Computed values

compound; symmetry; system; theory; remark; formation energy E_f [eV]
MoAl5; P6_322, hexagonal; neutral Al vacancy (VAl) (site 3 of 3), in the aluminum-rich limit, using a cell of 36 atoms; PET-OMAD-S (machine-learned potential); -; 1.6
AuSn2Sb2; P-1, triclinic; neutral Au interstitial (Au_{i}), 30-atom host supercell, chemical potentials taken from the elemental phases; PET-OMAD-S (machine-learned potential); -; 0.5
In4BAs2Sb3; Cm, monoclinic; neutral In vacancy (VIn) (next to 1 As and 3 Sb), 30-atom host supercell, chemical potentials taken from the elemental phases; PET-OMAD-S (machine-learned potential); -; 1.1
LiBr; I4/mmm, tetragonal; neutral Li vacancy (VLi), in-plane strain: +2% biaxial, plane: (001), cell size: 32 atoms, μ_Br at the Br-rich limit; GGA-PBEsol; -; 0.8
In4NP2As; R3m, rhombohedral; neutral In vacancy (VIn) (next to 1 N), 32-atom host supercell, chemical potentials taken from the elemental phases; SevenNet-0 (machine-learned potential); -; 2.3
GeSb2Se4; R3m, rhombohedral; neutral Ge vacancy (VGe), 28-atom host supercell, chemical potentials taken from the elemental phases; GGA-PBEsol; doubtful: it includes the strain energy of another functional's geometry; 1.6
LaYCuO4; I4mm; neutral Y interstitial, 35-atom cell, from the pure elements; PET-OMat-S (machine-learned potential); -; -1.6
cubic Laves phase HfZn2; -; neutral Zn vacancy (VZn), in the zinc-rich limit, using a cell of 24 atoms; rev-vdW-DF2; doubtful: it includes the strain energy of another functional's geometry; 1.7
Ge7C; P3m1, trigonal; neutral C vacancy (VC), in the carbon-rich limit, using a cell of 32 atoms; GGA-PBEsol; -; -2.2
Ta7W; Im-3m, cubic; neutral Ta-on-W antisite defect (TaW), in the tantalum-rich limit, using a cell of 32 atoms; PET-OMAD-S (machine-learned potential); -; -0.1
In3Al3P2Sb4; P3m1, trigonal; neutral In vacancy (VIn) (next to 3 P and 1 Sb), 36-atom host supercell, chemical potentials taken from the elemental phases; SevenNet-l3i5 (machine-learned potential); -; 2.3
ZrN; P6_3/mmc, hexagonal; neutral C in an interstitial position (C_{i}), in the nitrogen-rich limit, using a cell of 36 atoms; DFT-LDA; doubtful: it includes the strain energy of another functional's geometry; 4.0
MgZn2O3; P1; neutral Mg vacancy (site 1 of 2), 24-atom cell, from the pure elements; GGA-PBE; -; 7.9
2H-MoSe2; -; neutral Mo vacancy (VMo), in the molybdenum-rich limit, using a cell of 24 atoms; optB88-vdW; doubtful: it includes the strain energy of another functional's geometry; 4.6
SnBr2; Pnma, orthorhombic; neutral Sn vacancy (VSn), in the bromine-rich limit, using a cell of 24 atoms; MACE-MPA-0 (machine-learned potential); doubtful: it includes the strain energy of another functional's geometry; -0.4
tetragonal ZrOS; -; neutral O interstitial (O_{i}), 24-atom host supercell, chemical potentials taken from the elemental phases; SevenNet-l3i5 (machine-learned potential); -; -0.3